Computed values

Calculations on a (001)-oriented SrTiO₃/LaAlO₃ perovskite superlattice (3:1 cation layers per repeat, no external stress) with DFT (LDA) (remark: not checked against measurements) yield an E − 0.75 E(perovskite SrTiO₃) − 0.25 E(perovskite LaAlO₃) of 19.4 meV per formula unit.

Calculations on perovskite-type SrTiO₃ in which lanthanum replaces 2 of the strontium atoms and aluminum replaces 2 of the titanium atoms in 8 formula units (one SQS supercell, lattice and ions fully relaxed) with DFT (PBEsol) (remark: not checked against measurements) yield an E − 0.75 E(perovskite SrTiO₃) − 0.25 E(perovskite LaAlO₃) of 28.7 meV per formula unit.